r2SCAN+rVV10 predicts that lone Pd adatom on a suspended h-BN sheet, one layer thick, with a tetravacancy of one N and its three neighbours, its 6 edge atoms each saturated with one H (where it lands) has a minimum Pd–H separation of 2.14 angstrom.